DFT results

Calculations on the reaction Zr* + 4 F* + 3 SiCl4(g) → Zr vacancy + ZrFCl3(g) + 3 SiFCl3(g) at a top Zr atom (originally bonded to 6 F) on β-ZrF₄ (100) surface (1.54 nm² surface cell) with HSE06-D3(BJ)//r²SCAN+rVV10 (remark: r2SCAN+rVV10 missed its lab check on which materials etch) yield an overall reaction energy per atom removed of 2.23 eV. Calculations on an In atom (bonded to 5 O; 3.14 Å from the defect) at an O vacancy holding one H (charge -1; as H on metal; the missing O was bonded to 1 In, 1 Ga and 1 Zn; nearest metals In at 1.7 Å, Zn at 1.8 Å, Ga at 2.3 Å, In at 3.7 Å and In at 4.2 Å) in InGaZnO₄ in a low-density amorphous state at 4.75 g/cm³ with LAK on r²SCAN geometries (remark: such values missed their lab check, which had only other elements; a learned potential made the glass; metals trap two of the electrons, and in HSE06 such forms are almost never as stable as charge +1) yield a quadrupole coupling C_Q of ¹¹⁵In of 137 MHz. Calculations on a single Ir adatom on chlorinated monoclinic HfO2(-111), with 2.3 terminal Cl and 6.9 bridging Cl per nm² (including any reaction with the surface) with HSE06+D3(BJ)//r²SCAN+rVV10 (remark: the same calculation in r2SCAN+rVV10 missed its lab check; it reacts with the surface, and a lower structure may well be missing) yield a binding energy against the free atom (positive if bound) of 3.83 eV. With r²SCAN + Boltzmann transport with a constant mean free path, we obtain for La₂PI₂ (No. 164) (geometry optimized at the r²SCAN level) (remark: not checked against measurements; without dispersion, so weakly bound layers or chains may lie too far apart) a transverse orbital magnetoresistance Δρ/ρ (averaged over three axes, with field times mean free path at 100 T nm) of 0.52 %, a transverse orbital magnetoresistance Δρ/ρ (averaged over three axes, with field times mean free path at 1000 T nm) of 34 %, a longitudinal orbital magnetoresistance Δρ/ρ (averaged over three axes, with field times mean free path at 100 T nm) of 0.20 % and a longitudinal orbital magnetoresistance Δρ/ρ (averaged over three axes, with field times mean free path at 1000 T nm) of 14 %. Calculations on an inhibitor layer of butyl(dimethylamino)dimethylsilane (bound by SiMe2(nBu)(NMe2) → SiC8H20N* + ½ H2) on pristine Ru(0001) (1.57 nm² supercell, coverage of 0.6 molecules/nm²) with r²SCAN+rVV10 yield a mean length of the C-Ru bonds to the surface of 2.31 Å, a mean length of the N-Ru bonds to the surface of 2.30 Å, a mean Bader charge of a molecule's largest adsorbed fragment of -0.32 e and a change in the cell's dipole moment from the uninhibited surface (positive if its positive end points outward) of 0.95 e Å. Calculations on the gas-phase reaction SiI3N(C(CH3)(NCH3))(CH3) → CH3NC(CH3)NCH2 + SiHI3 with optB88-vdW//PBE0-D3(BJ) (remark: not checked against measurements) yield a reaction enthalpy at 298 K of 199.7 kJ/mol. Calculations on YBi₂Cu₂O₄Se₂ (No. 139) (geometry optimized at the r²SCAN level) with r²SCAN + SOC yield a product ρλ of resistivity and mean free path (constant mean free path, along a) of 32.8 ×10⁻¹⁶ Ω m², a product ρλ of resistivity and mean free path (constant mean free path, along c) of 984 ×10⁻¹⁶ Ω m² and a product ρλ of resistivity and mean free path (constant mean free path, from the conductivity's mean over directions) of 48.4 ×10⁻¹⁶ Ω m². With GGA-PBEsol, we obtain for a lone Cu adatom at a step of Ag(100) whose edge runs along a close-packed row (remark: the same calculation in r2SCAN+rVV10 missed its lab check on barriers) a hopping barrier on the upper terrace of 0.699 eV, a hopping barrier along the step's foot of 0.459 eV, a barrier for descending the step by a hop, from its upper edge of 0.878 eV, a Ehrlich-Schwoebel barrier by a hop (descent saddle less terrace saddle) of 0.218 eV, a barrier for descending the step by exchange, from its upper edge of 0.407 eV and a Ehrlich-Schwoebel barrier by exchange (descent saddle less terrace saddle) of -0.253 eV. Calculations on W at an interstitial site in 4H-SiC (4H polytype, charge +3, spin 1/2, about Cs symmetry, nucleus: Si with 4 C at 1.83 to 1.99 Å and 1 W at 2.50 Å, 2.5 Å from the atom with the most spin, mean of 2 alike) with PBEsol on HSE06 geometries (remark: the isotropic part lacks core polarization) yield an isotropic ²⁹Si hyperfine coupling a of 5.17 MHz and an axial ²⁹Si hyperfine coupling b (A∥ = a + 2b) of -1.13 MHz. Calculations on polar Pca2₁ Hf₀.₅Zr₀.₅O₂ containing Sc on 6.25% of cation sites together with compensating O-site vacancies on 1.56% of O sites (biaxially strained (-2%) (001) film, single Hf₁₅Zr₁₅Sc₂O₆₃ SQS, coherent polarization reversal through the tetragonal structure) with r²SCAN+rVV10 (remark: this method missed its lab check; real films switch at far lower fields) yield an intrinsic coercive field from the path's steepest slope (forward) of 11.7 MV/cm and an intrinsic coercive field from the path's steepest slope (backward) of 11.2 MV/cm. With rev-vdW-DF2//r²SCAN+rVV10, we obtain for the etch step HBr(g) → Br (on 1 Mo) + H (on 2 Mo) (HBr splitting its H-Br bond, starting over Mo and S) on monolayer MoS2, with one top S in 16 missing (1.40 nm² cell) (remark: not checked against measurements) an activation barrier (from the adsorbed state) of 0.48 eV, a transition-state energy (relative to the separated reactants) of 0.23 eV, a reverse barrier of 0.46 eV and an overall barrier (largest rise from any state to a later one) of 0.48 eV. With CCSD(T)//ωB97X-D3(BJ), we obtain for the gas-phase dissociative ionization e⁻ + La(NH2)2 → La(NH2) + NH2⁺ + 2 e⁻ (remark: not checked against measurements) a thermochemical threshold energy at 0 K of 14.85 eV. Calculations on the reaction O-H* + Si2Cl6 → O-SiCl3* + SiHCl3 on amorphous SiO₂ with 4.1 OH per 100 Å² of surface (1.45 nm² slab cell, gas phase at 10 Pa) with transition-state theory on optB88-vdW//r²SCAN+rVV10 (remark: r2SCAN+rVV10 missed its lab check on sticking probabilities; a lower path may exist; one patch of a glass that a learned potential made; the slab has a lower form; with estimated vibrations) yield a log10 of the net rate per site in s⁻¹, ignoring competing reactions (150 °C) of -11.0, a log10 of the net rate per site in s⁻¹, ignoring competing reactions (250 °C) of -9.2, a log10 of the net rate per site in s⁻¹, ignoring competing reactions (350 °C) of -8.0 and a log10 of the net rate per site in s⁻¹, ignoring competing reactions (450 °C) of -7.1. Calculations on a Ti substitutional on Hf in ordered Hf₀.₅Zr₀.₅O₂ (No. 7) (polar orthorhombic phase, Hf and Zr in alternate (001) planes, charge +2, spin 1, about C1 symmetry, nucleus: O with 2 Zr at 2.02 to 2.26 Å and 1 Hf at 2.12 Å, 2.68 Å from the atom with the most spin) with PBEsol on HSE06 geometries (remark: a lower, rearranged state exists) yield an isotropic ¹⁷O hyperfine coupling a of -3.11 MHz, an axial ¹⁷O hyperfine coupling b (A∥ = a + 2b) of -6.40 MHz, a quadrupole coupling eQVzz/h of ¹⁷O of 1.52 MHz and a net spin on the atom (in its Voronoi cell) of 0.095 electrons. Calculations on O atoms dispersed at random in the lattice interstices of Al₃Ti (No. 139) (DO22 structure, 6.2 defects/100 lattice sites, stationary atoms, avg. over all directions) with r²SCAN + Kubo-Greenwood on PBEsol geometries (remark: not checked against measurements) yield a residual resistivity of 98.6 μΩ cm and a residual resistivity per defect concentration of 16 μΩ cm per % of sites. With LDA + Kubo-Greenwood on PBEsol geometries, we obtain for amorphous Cu65Al35 (melt-quenched, atoms at rest) (remark: the same calculation in r2SCAN missed its lab check on glasses; one sample is partly crystalline; a learned potential made the glass) a residual resistivity of 69.0 μΩ cm.